Simulation summary

SrYGa4 in I-4m2, (100) slab, 6.3 Å thin film
functional: PBEsol
work function: 3.63 eV

Sc2Pt2Ga in Immm, (100) slab, 4.2 Å thin film
functional: r2SCAN
work function: 3.97 eV

Mn3N2 in R-3c, (0001) slab, 9.1 Å thin film
functional: r2SCAN
work function: 4.84 eV

YIrZn in Cmcm, (100) slab, 4.1 Å thin film
functional: r2SCAN+SOC
work function: 3.27 eV

Zr6CuAs2 in P-62m, (10-10) slab, 12.8 Å thin film
functional: HSE06
work function: 3.59 eV

Ba6Pd2Zn in P-31m, (11-20) slab, 11.8 Å thin film
functional: PBEsol
work function: 2.28 eV

V3W2Mo3 in Immm, (010) slab, 6.5 Å thin film
functional: HSE06
work function: 4.85 eV

W3CrB4 in Imm2, (100) slab, 7.7 Å thin film
functional: v2-sregTM
work function: 4.72 eV

Y2PdGe in P2_1/m, (001) slab, 14.5 Å thin film
functional: HSEsol
work function: 2.48 eV

Au3AgSn2 in Cmcm, (100) slab, 12.0 Å thin film
functional: vdW-DF3-opt2
work function: 4.42 eV

LaSc5Zn4, (101) thin film, film thickness ~10 Å, plane indexed on the ordered lattice, Hf replacing the outermost Sc atoms
functional: PBEsol
work function: 3.74 eV

Ni5Si, (010) thin film, roughly 11 Å in thickness, outermost Ni sites occupied by Pt
functional: HSE12s
remark: doubtful
work function: 4.82 eV

SnSeTe in C2/m, (110) slab, 15.1 Å thin film
functional: PBEsol
work function: 4.70 eV

Heusler ZrNi2Ga in Fm-3m, (110) slab, 4.3 Å thin film
functional: r2SCAN+SOC
work function: 3.79 eV

MgPd6Ag5 in Cmmm, (010) surface, 6.0 Å film
functional: PBEsol
work function: 4.90 eV

Mn2Fe2Co in R-3m, (10-11) slab, 8.4 Å thin film
functional: PBEsol
remark: doubtful
work function: 4.41 eV

Nb2Rh5Pt5 in C2/m, (100) surface, 10.4 Å film
functional: HSE06
work function: 4.52 eV

tetragonal VIr, (101) slab, 4.4 Å thin film
functional: r2SCAN
work function: 4.66 eV

Zr3GeO in Cmcm, (110) slab, 10.1 Å thin film
functional: r2SCAN
work function: 3.60 eV

IrRhNi2 in I-4m2, (100) surface, 7.2 Å film
functional: HSE06
work function: 5.23 eV

Mg2GaAl2 in P2/m, (001) slab, 6.9 Å thin film
functional: r2SCAN
remark: doubtful
work function: 4.10 eV

MoRh2Al in P4/mmm, (110) surface, 6.0 Å film
functional: r2SCAN+D3(BJ)+SOC
work function: 4.67 eV

MgZr2Mo in P4/mmm, (110) slab, 9.6 Å thin film
functional: PBEsol
work function: 4.24 eV

HfPt2Au in P4/mmm, (110) slab, 7.3 Å thin film
functional: r2SCAN
work function: 4.80 eV